Computed values

GGA-PBEsol predicts that Th₃PaC₄ (I4/mmm) has a formation energy of -0.30 eV per atom.
r²SCAN gives NaLuF₄ (P2₁/m) a density of 5.62 g/cm³ and a cohesive energy of 5.35 eV/atom.
r2SCAN+rVV10 predicts that Pb₁₀Hf₃Sn₇O₃₀ (R3) has a bulk modulus of 48 GPa.
r²SCAN gives BaZnO₂ (P3₁21) a shear modulus of 36 GPa and a Young's modulus of 97 GPa.
r²SCAN gives Bi₆Mo₂TeO₁₈ (Pc) a net magnetic moment of 0.00 μB per atom.
r²SCAN predicts that the (101) facet of CaAg₂Si₂ (Pmma) has a work function of 3.20 eV.
HSE gives Sr₂AlTaN₄ (I4̄) a calculated band gap of 3.84 eV.
r²SCAN gives the (010) surface of EuDy2Ta2WN6 (Cmcm) a surface energy of 1.85 J/m².